Vacancy-mediated migration of Ge in zirconium boride (ZrB2) (#191) (substituting for Zr, as a complex with a vacant Zr site) was studied in r2SCAN meta-GGA (remark: this method missed its lab check; may not be converged with the cell's size), where its activation energy for diffusion with a frozen-in vacancy concentration equals 3.61 eV.

Vacancy-mediated migration of Pd in zirconium(III) nitride (ZrN) (#225) (substituting for N, as a complex with a vacant N site) was studied in PBEsol on r2SCAN geometries (remark: the same calculation in r2SCAN missed its lab check), where its activation energy for diffusion with a frozen-in vacancy concentration equals 3.37 eV.